Calculated properties

| crystal | space group | system | method | result | measured |
|---|---|---|---|---|---|
| NaCuV2O6 | #23 | - | r2SCAN meta-GGA | net magnetic moment 0.00 μB/atom | - |
| Mn5O8 | #12 | - | r2SCAN+U | density 4.89 g/cm³; energy above competing phases 0 meV/atom | density = 4.85 g/cm³ (monoclinic, 293 K) |
| Cr3IrO7F | Amm2 | - | r2SCAN meta-GGA | largest atomic moment 2.08 μB; magnetisation 0.58 T; size of the spin polarisation at Fermi level 100 %; lead of parallel spins over the best other order 28 meV per magnetic atom | - |
| Ba2NiH5 | I4mm | - | r2SCAN meta-GGA | spin polarisation of a current along its best direction 0.0 %; largest altermagnetic splitting 0.00 eV; mean altermagnetic splitting 0.000 eV | - |
| Sr2Mn3PN3 | #44 | - | r2SCAN meta-GGA | largest atomic moment 3.33 μB; magnetisation 0.00 T; size of the spin polarisation at Fermi level 0.0 %; lead of parallel spins over the best other order -419 meV per magnetic atom | - |
| gamma-MnS | P63mc | - | r2SCAN meta-GGA | density 3.38 g/cm³; energy above competing phases -96 meV/atom; cohesive energy 4.21 eV/atom | density = 3.248 g/cm³ (wurtzite); MnS (Fm-3m): cohesive energy = 185 kcal/mol (six-coordinate structure) |
| Mg3AlN3 | R3m | - | r2SCAN meta-GGA | net magnetic moment 0.00 μB/atom | - |
| MgCo2NiC | #123 | - | r2SCAN meta-GGA | volume 10.9 Å³/atom | - |
| KB2H7 | #8 | no spin | DFT (PBE) | volume 11.5 Å³/atom | - |
| Ce3GeC | #221 | - | r2SCAN meta-GGA | volume 23.6 Å³/atom | - |
| RbBaVS4 | P21/m | - | DFT (PBE) | net magnetic moment 0.00 μB/atom | - |
| Rb3K3Ag2O2 | #166 | - | r2SCAN+rVV10 | volume 31.2 Å³/atom | - |